DFT results

In-Ga-Zn oxide (amorphous, 10:1:1 metal atomic ratio), H atom (neighbours Zn at 1.75 Å (which has 4 O), In at 2.23 Å (5 O); nearest O at 2.20 and 2.45 Å) with the most spin in its sphere at interstitial H (charge 0; as H on metal; nearest metals Zn at 1.7 Å, In at 2.2 Å, In at 2.8 Å, In at 3.0 Å and Ga at 3.2 Å) by HSE06 on r2SCAN geometries (remark: a learned potential made the glass; the structure isn't a minimum in HSE06; this form is never the stable one in HSE06) -> s-like net spin within the atom's PAW radius 0.233 electrons
melt-quenched amorphous InGaZnO4 (quench rate 270 K/ps), O atom (neighbours Ga at 1.85 Å (which has 4 O), Ga at 1.87 Å (4 O), In at 2.25 Å (3 O); 2.93 Å from the defect) at an O vacancy holding one H (charge 0; as H on metal; the missing O was bonded to 2 In and 1 Zn; nearest metals In at 1.8 Å, In at 2.0 Å, In at 2.6 Å, Ga at 3.2 Å and Ga at 3.3 Å) by r2SCAN (remark: a learned potential made the glass; this form is never the stable one in HSE06) -> s-like net spin within the atom's PAW radius 0.008 electrons, α minus β p-electron population in the atom's PAW sphere 0.056 electrons
amorphous In-Ga-O with In:Ga = 1:5, In atom (neighbours O at 2.09, 2.12, 2.18, 2.23 and 2.28 Å; nearest metal Ga at 3.13 Å; 6.49 Å from the defect) at an O vacancy holding one H (charge 0; as H on metal; the missing O was bonded to 3 Ga; nearest metals Ga at 1.7 Å, Ga at 1.8 Å, Ga at 2.2 Å, Ga at 3.4 Å and Ga at 3.5 Å) by r2SCAN (remark: a learned potential made the glass; it may ionize in a larger cell; this form is never the stable one in HSE06) -> s-like net spin within the atom's PAW radius 0.007 electrons, α minus β p-electron population in the atom's PAW sphere 0.001 electrons, d-orbital spin population in the atom's PAW sphere 0.001 electrons
In-Ga-Zn oxide (amorphous, 5:1:6 metal atomic ratio), In atom (neighbours O at 2.13, 2.15, 2.15, 2.22, 2.24 and 2.26 Å; nearest metal Zn at 2.97 Å; 4.42 Å from the defect) at interstitial H (charge 0; as H on metal; nearest metals Zn at 1.7 Å, In at 2.3 Å, In at 2.5 Å, In at 3.1 Å and Zn at 3.2 Å) by LAK on r2SCAN geometries (remark: a learned potential made the glass; the structure isn't a minimum in HSE06; this form is never the stable one in HSE06) -> s-like net spin within the atom's PAW radius -0.001 electrons, α minus β p-electron population in the atom's PAW sphere 0.000 electrons, d-orbital spin population in the atom's PAW sphere 0.001 electrons
In-Ga-Zn oxide (amorphous, 2:1:2 metal atomic ratio), O atom (neighbours Zn at 2.01 Å (which has 4 O), In at 2.13 Å (4 O), In at 2.17 Å (5 O), Zn at 2.24 Å (5 O); 3.65 Å from the defect) at an O vacancy (charge +1; the missing O was bonded to 3 In; nearest metals In at 2.1 Å, In at 2.2 Å, In at 2.6 Å, In at 3.3 Å and Zn at 3.5 Å) by HSE06 on r2SCAN geometries (remark: a learned potential made the glass; this form is never the stable one in HSE06) -> s-like net spin within the atom's PAW radius 0.004 electrons, α minus β p-electron population in the atom's PAW sphere 0.052 electrons
amorphous Ga-Zn-O with Ga:Zn = 1:2, Ga atom (neighbours O at 1.81, 1.84 and 1.99 Å; nearest metal Zn at 2.68 Å; 1.67 Å from the defect) with the most spin in its sphere at an O vacancy holding one H (charge 0; as H on metal; the missing O was bonded to 3 Ga; nearest metals Ga at 1.7 Å, Ga at 1.9 Å, Ga at 2.1 Å, Zn at 2.6 Å and Zn at 3.4 Å) by r2SCAN (remark: a learned potential made the glass; it may ionize in a larger cell; this form is never the stable one in HSE06) -> s-like net spin within the atom's PAW radius 0.109 electrons, α minus β p-electron population in the atom's PAW sphere 0.104 electrons, d-orbital spin population in the atom's PAW sphere 0.008 electrons
amorphous Ga2O3, Ga atom (neighbours O at 1.87, 1.89, 1.89 and 2.01 Å; nearest metal Ga at 2.86 Å; 1.73 Å from the defect) at an O vacancy (charge +1; the missing O was bonded to 3 Ga; nearest metals Ga at 1.7 Å, Ga at 1.9 Å, Ga at 2.4 Å, Ga at 3.3 Å and Ga at 3.6 Å) by r2SCAN (remark: a learned potential made the glass; this form is never the stable one in HSE06) -> s-like net spin within the atom's PAW radius 0.051 electrons, α minus β p-electron population in the atom's PAW sphere 0.054 electrons, d-orbital spin population in the atom's PAW sphere 0.014 electrons
In-Ga-Zn oxide (amorphous, 1:4:1 metal atomic ratio), O atom (neighbours Ga at 1.88 Å (which has 4 O), Ga at 2.00 Å (5 O), Ga at 2.14 Å (6 O); 2.95 Å from the defect) at an O vacancy (charge +1; the missing O was bonded to 1 In and 1 Ga; nearest metals Ga at 1.9 Å, In at 1.9 Å, Ga at 2.7 Å, Zn at 3.0 Å and Ga at 3.6 Å) by r2SCAN (remark: a learned potential made the glass; this form is never the stable one in HSE06) -> s-like net spin within the atom's PAW radius 0.003 electrons, α minus β p-electron population in the atom's PAW sphere 0.044 electrons
amorphous Ga-Zn-O with Ga:Zn = 2:1, Zn atom (neighbours O at 1.94, 1.98, 2.05, 2.22 and 2.27 Å; nearest metal Ga at 3.12 Å; 3.34 Å from the defect) at an O vacancy holding one H (charge 0; as H on metal; the missing O was bonded to 2 Ga and 1 Zn; nearest metals Ga at 1.6 Å, Ga at 1.8 Å, Zn at 2.1 Å, Ga at 3.2 Å and Ga at 3.3 Å) by r2SCAN (remark: a learned potential made the glass; this form is never the stable one in HSE06) -> s-like net spin within the atom's PAW radius 0.003 electrons, α minus β p-electron population in the atom's PAW sphere 0.003 electrons, d-orbital spin population in the atom's PAW sphere 0.005 electrons
In-Ga-Zn oxide (amorphous, 1:3:2 metal atomic ratio), Ga atom (neighbours O at 1.78, 1.81 and 1.83 Å; nearest metal In at 2.95 Å; 3.72 Å from the defect) at an O vacancy holding one H (charge 0; as H on metal; the missing O was bonded to 1 In, 1 Ga and 1 Zn; nearest metals Zn at 1.9 Å, In at 2.2 Å, Ga at 2.9 Å, Zn at 3.3 Å and Zn at 3.7 Å) by LAK on r2SCAN geometries (remark: a learned potential made the glass; this form is never the stable one in HSE06) -> s-like net spin within the atom's PAW radius 0.029 electrons, α minus β p-electron population in the atom's PAW sphere 0.065 electrons, d-orbital spin population in the atom's PAW sphere 0.017 electrons
amorphous In-Ga-O with In:Ga = 1:2, In atom (neighbours O at 2.08, 2.10, 2.11, 2.11 and 2.32 Å; nearest metal Ga at 3.02 Å; 2.17 Å from the defect) at an O vacancy (charge +1; the missing O was bonded to 4 In; nearest metals In at 2.2 Å, In at 2.3 Å, In at 2.3 Å, Ga at 3.3 Å and Ga at 3.6 Å) by r2SCAN (remark: a learned potential made the glass; it may ionize in a larger cell; this form is never the stable one in HSE06) -> s-like net spin within the atom's PAW radius 0.012 electrons, α minus β p-electron population in the atom's PAW sphere 0.002 electrons, d-orbital spin population in the atom's PAW sphere 0.001 electrons
amorphous Ga-Zn-O with Ga:Zn = 1:1, Zn atom (neighbours O at 1.95, 1.96, 1.97 and 2.08 Å; nearest metal Ga at 3.09 Å; 4.89 Å from the defect) at an O vacancy (charge +1; the missing O was bonded to 1 Ga and 3 Zn; nearest metals Ga at 1.8 Å, Zn at 2.1 Å, Zn at 2.7 Å, Ga at 2.8 Å and Zn at 3.1 Å) by HSE06 on r2SCAN geometries (remark: a learned potential made the glass; this form is never the stable one in HSE06) -> s-like net spin within the atom's PAW radius 0.003 electrons, α minus β p-electron population in the atom's PAW sphere 0.002 electrons, d-orbital spin population in the atom's PAW sphere 0.002 electrons
In-Ga-Zn oxide (amorphous, 4:2:3 metal atomic ratio), In atom (neighbours O at 2.09, 2.12, 2.14, 2.21 and 2.42 Å; nearest metal In at 3.07 Å; 4.55 Å from the defect) at an O vacancy (charge +1; the missing O was bonded to 4 In; nearest metals In at 2.2 Å, In at 2.3 Å, In at 2.4 Å, In at 2.5 Å and In at 3.2 Å) by LAK on r2SCAN geometries (remark: a learned potential made the glass; it may ionize in a larger cell; this form is never the stable one in HSE06) -> s-like net spin within the atom's PAW radius 0.011 electrons, α minus β p-electron population in the atom's PAW sphere 0.003 electrons, d-orbital spin population in the atom's PAW sphere 0.000 electrons
In-Ga-Zn oxide (amorphous, 1:2:1 metal atomic ratio), O atom (neighbours Zn at 1.97 Å (which has 4 O), In at 2.15 Å (4 O), In at 2.23 Å (6 O), Ga at 2.28 Å (5 O); 2.28 Å from the defect) at an O vacancy (charge +1; the missing O was bonded to 1 In and 2 Zn; nearest metals Zn at 1.8 Å, In at 1.8 Å, Zn at 1.9 Å, Ga at 3.5 Å and Ga at 3.7 Å) by HSE06 on r2SCAN geometries (remark: a learned potential made the glass; this form is never the stable one in HSE06) -> s-like net spin within the atom's PAW radius 0.011 electrons, α minus β p-electron population in the atom's PAW sphere 0.083 electrons
amorphous In-Zn-O with In:Zn = 1:3, O atom (neighbours Zn at 1.98 Å (which has 4 O), Zn at 2.06 Å (5 O), Zn at 2.08 Å (4 O), In at 2.36 Å (4 O); 2.64 Å from the defect) at an O vacancy (charge +1; the missing O was bonded to 1 In and 3 Zn; nearest metals In at 1.9 Å, Zn at 2.0 Å, Zn at 2.1 Å, Zn at 2.3 Å and Zn at 3.4 Å) by HSE06 on r2SCAN geometries (remark: a learned potential made the glass; it may ionize in a larger cell; this form is never the stable one in HSE06) -> s-like net spin within the atom's PAW radius 0.008 electrons, α minus β p-electron population in the atom's PAW sphere 0.066 electrons
amorphous In-Ga-Zn oxide (In:Ga:Zn = 2:3:1), O atom (neighbours Ga at 1.91 Å (which has 3 O), Zn at 1.99 Å (4 O), In at 2.09 Å (5 O), Zn at 2.10 Å (5 O); 2.51 Å from the defect) at an O vacancy (charge +1; the missing O was bonded to 1 In and 2 Ga; nearest metals Ga at 1.8 Å, Ga at 2.0 Å, In at 2.3 Å, Ga at 3.4 Å and Zn at 3.6 Å) by HSE06 on r2SCAN geometries (remark: a learned potential made the glass; this form is never the stable one in HSE06) -> s-like net spin within the atom's PAW radius 0.011 electrons, α minus β p-electron population in the atom's PAW sphere 0.063 electrons